Calculated properties

tetragonal WV2 (I4/mmm), neutral interstitial O, 27-site supercell
functional: r²SCAN
N(E) within ~0.4 eV of E_F: 0.920 states/eV per atom

tetragonal Ir4LaB4 (P42/n), neutral interstitial H, 36-site supercell
functional: HSE
N(E) within ~0.4 eV of E_F: 0.215 states/eV per atom

BaAuZn2Ga (I4mm), neutral Au vacancy, 25-atom cell
functional: r2SCAN+D4
N(E) within ~0.4 eV of E_F: 0.449 states/eV per atom

TaGe (P213)
functional: r2SCAN+SOC
N(E) within ~0.4 eV of E_F: 0.335 states/eV per atom

monoclinic SnPt6Ba2Ge (C2/m), neutral Pt interstitial, 30-site supercell
functional: optB88-vdW
N(E) within ~0.4 eV of E_F: 0.386 states/eV per atom

orthorhombic Al6Mn, substitutional As impurity at the Mn site, 1-in-4 replacement
functional: HSE
N(E) within ~0.4 eV of E_F: 0.319 states/eV per atom

monoclinic Ga2CoY2 (C2/m)
functional: optPBE-vdW
N(E) within ~0.4 eV of E_F: 0.839 states/eV per atom

tetragonal InSrBa2 (P4mm)
functional: HSE
N(E) within ~0.4 eV of E_F: 0.994 states/eV per atom

hP12-tungsten diboride, substitutional Ir impurity at the W site, 1-in-16 replacement
functional: vdW-DF-cx
N(E) within ~0.4 eV of E_F: 0.277 states/eV per atom

Ti4Pt3 (R-3)
functional: r2SCAN+SOC
N(E) within ~0.4 eV of E_F: 0.927 states/eV per atom

trigonal Zn3CuSc3Si2 (P31m), substitutional In impurity at the Si site, 1-in-6 replacement
functional: GGA-PBEsol
N(E) within ~0.4 eV of E_F: 0.339 states/eV per atom

tetragonal MoNb2Hf (P4/mmm)
functional: HSE12s
N(E) within ~0.4 eV of E_F: 0.977 states/eV per atom

orthorhombic ordered Ta0.25Nb0.75O2 (Immm)
functional: r²SCAN
N(E) within ~0.4 eV of E_F: 0.294 states/eV per atom

orthorhombic Pd3PtSr2Si4 (C222), neutral vacant Pd site (4-fold site), 30-site supercell
functional: r2SCAN+D3(BJ)+SOC
N(E) within ~0.4 eV of E_F: 0.443 states/eV per atom

monoclinic Ag2Pt3 (C2/m)
functional: SOGGA
N(E) within ~0.4 eV of E_F: 0.834 states/eV per atom

monoclinic Hg2Cd5MgTe8 (Pm)
functional: HSE
N(E) within ~0.4 eV of E_F: 0.244 states/eV per atom

CoAlSi (P21/m)
functional: LDA
remark: doubtful: the average over energy may be far from the value at the Fermi level itself, and can even change the other way
N(E) within ~0.4 eV of E_F: 0.455 states/eV per atom

triclinic In3Rh7 (P-1)
functional: r2SCAN+D3(BJ)
N(E) within ~0.4 eV of E_F: 0.991 states/eV per atom

cubic CdNi4Lu (F-43m)
functional: r2SCAN+rVV10
N(E) within ~0.4 eV of E_F: 0.771 states/eV per atom

Ag3GaBi3S8 (R-3m), neutral Ag interstitial, 30-atom cell
functional: r²SCAN
N(E) within ~0.4 eV of E_F: 0.214 states/eV per atom

NbWTe4 (P-3m1), Ta substituting for W, 1 in 6
functional: r2SCAN-L
N(E) within ~0.4 eV of E_F: 0.575 states/eV per atom

tetragonal In9Y2Ca (P4/mmm), neutral vacant In site (site 2 of 4), 24-site supercell
functional: r²SCAN
remark: doubtful
N(E) within ~0.4 eV of E_F: 0.454 states/eV per atom

hexagonal Al5W (P6322), substitutional Zn impurity at the Al site (site 1 of 3), 1-in-40 replacement
functional: HSE12s
N(E) within ~0.4 eV of E_F: 0.143 states/eV per atom

Mg2Pd8Zn (P4/mmm), Au substituting for Mg, 12.5% Au
functional: GGA-PBEsol
N(E) within ~0.4 eV of E_F: 0.763 states/eV per atom